Simulation summary

HSE06 predicts that a substitutional Cl impurity at the P site in InAlP₂ [P4̄m2, no. 115] has a d_min(Cl–Al), q = +2 of 2.55 angstrom, a displacement of Cl from the lattice site in charge state +2 of 0.09 angstrom, a d_min(Cl–Al), q = 0 of 2.34 angstrom and a displacement of Cl from the lattice site in charge state 0 of 1.01 angstrom.